Q: What does r2SCAN meta-GGA give for HgTl2ClF (I-4m2) (remark: doubtful: the cell and its end members may not have kept one structure)?
A: The excess enthalpy over a mechanical mixture of I4/mmm HgTl₂F₂ and I4/mmm HgTl₂Cl₂ is 99.62 meV/atom.